Computed values

crystal; symmetry; case; method; largest on-site spin moment [μB]
Ag2 Cd1 O4; I4_1/amd, #141; neutral vacancy on the Ag sublattice, 28 atoms/cell; PBEsol+D3(BJ); 0.555